Simulation summary

According to r2SCAN, Tl substituting for Al (12-fold site) in ScMn4Al8 in C2/m (1 in 16) has an average DOS within approximately ±0.4 eV of the Fermi level of 0.590 states/eV per atom.
At the PBEsol+DMFT level, Ga2Fe3Mn3 in Pmmm shows a largest long-lived d-shell local moment in the paramagnetic state of 2.213 μB and a maximum equal-time d-shell moment of 2.801 μB.
According to HSE06, H_i^{0} in Pd4Sr2P3Sb in P-4m2 (30-atom cell) has an average DOS within approximately ±0.4 eV of the Fermi level of 0.359 states/eV per atom.
According to r2SCAN, Ti substituting for Sc in Y2ScAlO6 in R-3 (1 in 4) has a substitution energy of 1.62 eV.
At the WC level, a neutral Zn interstitial in Cd2Zn3S2Te3 in R3m (30-atom cell, from the pure elements) (remark: doubtful: it includes the strain energy of another functional's geometry) shows a defect formation energy of 0.81 eV.
At the PBEsol level, L21 InAu2Y shows a formation enthalpy of -0.74 eV/atom.
According to rVV10, Sn_Fe (site 1 of 2) in FeCl3 in P1 (1 in 8) has a substitution energy of -0.22 eV.
According to rMS-RPBEl, Fe8Si in I4/mmm (remark: doubtful: it includes the strain energy of another functional's geometry) has a formation enthalpy of 0.07 eV/atom.